| Crystal | Symmetry | Case | Functional | Formation energy [eV/atom] | lab value |
|---|---|---|---|---|---|
| sodium manganese fluoride (NaMnF4) | I4_1md | - | r2SCAN+U | -2.90 | - |
| radium protactinium titanium oxide (Ra2PaTiO6) | Fm-3m | - | DFT (r2SCAN) | -3.40 | - |
| ordered Ba0.5Sr0.5S2 | C2/m | - | r2SCAN+rVV10 | -1.59 | - |
| C1 O3 Sr1 | Pmmn | - | DFT (PBE) | -2.23 | C1 O3 Sr1 (Pnma): formation enthalpy = -1218.4 kJ/mol (298 K) |
| As1 Na2 Nb1 O6 | Imma | - | DFT (r2SCAN) | -2.09 | - |
| LiRuWO6 | Pbcn | - | r2SCAN+rVV10 | -1.85 | - |
| Mn-Ni-Be-Al compound Mn3Ni8BeAl4 | P4/mmm | - | DFT (r2SCAN) | -0.48 | - |
| thulium silver tin telluride (TmAgSn2Te4) | Cmmm | - | DFT (r2SCAN) | -0.62 | - |
| cesium chromium arsenide (CsCr3As3) | P2_1/m | no spin | r2SCAN+rVV10 | -0.19 | - |
| thallium lutetium oxide (TlLuO2) | R-3m | - | DFT (r2SCAN) | -2.56 | - |
| cesium copper antimonide (Cs3Cu3Sb2) | R-3m | - | HSEsol | -0.30 | - |
| VO | Pbcm | - | DFT (r2SCAN) | -2.22 | VO (face-centred cubic, Fm-3m): formation enthalpy = -431.8 kJ/mol (298 K) |